Formula, Space group, Method, Calculated bandgap [eV]
Rh4Ga3Sn, P4/mmm, r2SCAN meta-GGA, 0.00